Simulation summary

[HSE06] MnLaSbO₆ in P312, biaxial ε∥ = -3%, (101̄0) plane: c = 5.059 Å, calculated density = 6.000 g/cm3, nearest-neighbor distance averaged over all atoms = 1.948 Å, shortest center-to-vertex distance in the La coordination polyhedron = 2.379 Å, maximum first-shell La–neighbour separation r_max = 2.445 Å, strain component in the direction normal to (101̄0) = 2.582 %
[r²SCAN] Pt₂LaSrGe₆ in Amm2 (remark: without LO-TO splitting): highest-frequency Γ mode without LO–TO splitting = 249 cm⁻¹
[PBEsol] GeSi₅C₂ in R3m: mean atomic volume = 15 A^3/atom
[r²SCAN] CsCl-type SrTe in Pm3̄m: relative energy (rocksalt phase = 0) = 269.9 meV atom⁻¹
[PBEsol] Mg2Zn2Se3Te in Cm: isotropic aggregate VS = 2.020 km/s, Debye temperature derived from elastic moduli = 228.8 K
[PBEsol] InTaO₂ in R3̄m: bulk modulus K = 63 GPa
[GFN1-xTB (tight binding)] Ga₄BAs₅ in I4̄m2: VRH shear modulus G = 34.32 GPa, Hill Young's modulus EH = 88.51 GPa, c11 = 121.2 GPa, c12 = 35.66 GPa, c13 = 51.11 GPa, c33 = 112.7 GPa
[PBEsol] CuV₂C in R3m, in the V₂RhC lattice: density of states within about 0.2 eV of the Fermi energy = 0.895 states/eV per atom, mean Fermi velocity ⟨vF⟩ = 2.372 10⁵ m/s, Drude plasma energy ħω_p averaged over directions = 3.962 eV, Drude ħω_p (ab-plane component) = 4.045 eV, Drude plasma energy ħω_p along the c axis = 3.792 eV, orientationally averaged ρλ figure of merit = 8.633 10⁻¹⁶ Ω m²
[r²SCAN] SbGa3NAs3 in Pm: calculated density = 5.626 g/cm3, nearest-neighbor distance averaged over all atoms = 2.251 Å, unit-cell parameter a = 5.088 Å, lattice parameter b = 3.789 Å, c = 8.722 Å, ∠(a, c) of the conventional cell = 90.11 deg
[PET-MAD-S 1.6 (machine-learned potential)] Ca3MgN in Pm-3m: E_f = -0.5 eV per atom
[LDA+SOC] Mg3NbN3 in Cmcm: largest normal-mode wavenumber at the simulation cell's Brillouin-zone center = 835.0 cm⁻¹
[PET-OMat-S (machine-learned potential)] CaZn5Te6 in P-31m: largest normal-mode wavenumber at the simulation cell's Brillouin-zone center = 204.5 cm⁻¹